Calculated properties

[HSE12s] ordered In0.5Al0.5P0.5Sb0.5 (#11): electronic DOS in a window of about ±0.2 eV centered on the Fermi energy = 0.228 states/eV per atom
[r²SCAN] ordered SrIn0.75Al0.25 (#25), strained +2.4% in shear between [100] and [001]: electronic DOS in a window of about ±0.2 eV centered on the Fermi energy = 0.524 states/eV per atom, strain energy E_s = 0.747 meV atom⁻¹, τ_shear = 0.300 GPa
[LDA] MoTaS4 (#187), at the lattice parameters of MoReS4: electronic DOS in a window of about ±0.2 eV centered on the Fermi energy = 0.405 states/eV per atom
[WC] PtCoNi2B4 (#6): electronic DOS in a window of about ±0.2 eV centered on the Fermi energy = 0.505 states/eV per atom
[r²SCAN] TiAg (#141): electronic DOS in a window of about ±0.2 eV centered on the Fermi energy = 0.612 states/eV per atom, average Fermi velocity = 3.897 10⁵ m/s, spin polarization near the Fermi level = -2.49 %, polycrystalline shear modulus in the Voigt-Reuss-Hill approximation = 43.99 GPa, Hill-averaged Young's modulus = 116.7 GPa, highest spin moment of any atom = 1.232 Bohr magnetons
[optB86b-vdW] ReMoTe4, ultrathin sheet: electronic DOS in a window of about ±0.2 eV centered on the Fermi energy = 0.373 states/eV per atom
[HSE] RhPdIn2 (#225): electronic DOS in a window of about ±0.2 eV centered on the Fermi energy = 0.399 states/eV per atom, average Fermi velocity = 8.744 10⁵ m/s, polycrystalline shear modulus in the Voigt-Reuss-Hill approximation = 26.12 GPa, Hill-averaged Young's modulus = 74.05 GPa, energy per atom referenced to form 1 in space group P4/mmm = 11.39 meV atom⁻¹, Poisson's ratio ν_H in the Hill approximation = 0.418
[HSE] Ba2WAgO6 (#12): electronic DOS in a window of about ±0.2 eV centered on the Fermi energy = 0.187 states/eV per atom
[HSE] ZrNb2SiC4 (R3m): electronic DOS in a window of about ±0.2 eV centered on the Fermi energy = 0.146 states/eV per atom
[HISS] Pt5Ni2 (#139) (remark: doubtful: the run may have ended in a false, metastable or unconverged electronic or spin state): electronic DOS in a window of about ±0.2 eV centered on the Fermi energy = 0.463 states/eV per atom, spin polarization near the Fermi level = -47.19 %, highest spin moment of any atom = 1.077 Bohr magnetons
[r2SCAN-L] Ir3NiCu2 (#99): electronic DOS in a window of about ±0.2 eV centered on the Fermi energy = 0.968 states/eV per atom
[HISS] PdNi3 (#12), spin polarization neglected: electronic DOS in a window of about ±0.2 eV centered on the Fermi energy = 0.639 states/eV per atom, average Fermi velocity = 4.034 10⁵ m/s
[LDA] gallium monoselenide (#194): electronic DOS in a window of about ±0.2 eV centered on the Fermi energy = 0.401 states/eV per atom, average Fermi velocity = 6.677 10⁵ m/s
[HSE] AuHgGa2 (Cmcm): electronic DOS in a window of about ±0.2 eV centered on the Fermi energy = 0.304 states/eV per atom
[r²SCAN] Zr3Ir2Si4 (#12): electronic DOS in a window of about ±0.2 eV centered on the Fermi energy = 0.403 states/eV per atom
[MVS] HfIrFeB2 (#119): electronic DOS in a window of about ±0.2 eV centered on the Fermi energy = 0.591 states/eV per atom
[HSE12s] HfRh5 (#65), (001)-plane biaxial strain: -1%: electronic DOS in a window of about ±0.2 eV centered on the Fermi energy = 0.674 states/eV per atom, strain energy E_s = 3.806 meV atom⁻¹, average in-plane normal stress (+ tensile, − compressive) = -4.336 GPa
[BLYP] La3IrNi2Pb3 (#189), (0001)-plane biaxial strain: -0.75%: electronic DOS in a window of about ±0.2 eV centered on the Fermi energy = 0.514 states/eV per atom
[mBEEF] PtNi3Ge2 (P4mm): electronic DOS in a window of about ±0.2 eV centered on the Fermi energy = 0.226 states/eV per atom
[mTASK] MnOsSi2 (#4), under 6 GPa pressure: electronic DOS in a window of about ±0.2 eV centered on the Fermi energy = 0.182 states/eV per atom, spin polarization near the Fermi level = -78.45 %, highest spin moment of any atom = 3.103 Bohr magnetons
[GGA-PBEsol] La2CuSn6 (Amm2), +3% biaxial strain in the (001) plane: electronic DOS in a window of about ±0.2 eV centered on the Fermi energy = 0.317 states/eV per atom, strain energy E_s = 17.41 meV atom⁻¹, average in-plane normal stress (+ tensile, − compressive) = 3.382 GPa
[LDA] Fe4TiSi3 (#123), (001)-plane biaxial strain: +2%: electronic DOS in a window of about ±0.2 eV centered on the Fermi energy = 0.278 states/eV per atom
[PBEsol+SOC] BaPdRuGe2 (#119): electronic DOS in a window of about ±0.2 eV centered on the Fermi energy = 0.344 states/eV per atom
[AM05] RhIn2 (Fm-3m): electronic DOS in a window of about ±0.2 eV centered on the Fermi energy = 0.513 states/eV per atom, average Fermi velocity = 8.491 10⁵ m/s